DFT (PBEsol) run on triclinic copper metavanadate [No. 2], +1% uniaxial strain parallel to [001] (remark: doubtful) finished: direction-averaged hole mass mh (harmonic mean) = 3.875 m_e
PET-MAD-S 1.6+D3(BJ) (machine-learned potential) run on monoclinic C3 Si2 [No. 12], -1% uniaxial strain parallel to [100] finished: E(ε) − E(0) = 1.301 meV per atom, uniaxial tensile stress (negative in compression) = -4.365 GPa
PET-OMat-S (machine-learned potential) run on triclinic Au3 Ba8 Cu3 Zn2 [No. 1] finished: minimum optical phonon frequency ω_min at the Γ point (imaginary modes negative) = 31.63 cm-1
EAM (force field) run on Ni2AgCu5 [Pmm2], -2% uniaxial strain along [100] finished: volume = 12 Å³/atom